First-principles data

amorphous In-Zn oxide (In:Zn = 2:1), In atom (bonded to 6 O at 2.12 to 2.28 Å), defect-free, quenched sample 4
functional: r2SCAN with semicore states
remark: such values missed their lab check, which had only other elements; a learned potential made the glass
QCC C_Q for In-115: 142 MHz

amorphous 3:2:1 indium-gallium-zinc oxide, In atom (bonded to 6 O; 2.65 Å from the defect) at interstitial H (charge +1; as a hydroxyl; nearest metals Ga at 2.4 Å, Ga at 2.6 Å, Ga at 2.6 Å, In at 2.6 Å and In at 2.9 Å)
functional: DFT (r2SCAN)
remark: such values missed their lab check, which had only other elements; a learned potential made the glass
QCC C_Q for In-115: 202 MHz
EFG asymmetry parameter η: 0.89